monoclinic La4CoCl5 (C2/m) by r2SCAN+rVV10 -> elastic constant (C46) -6.5 GPa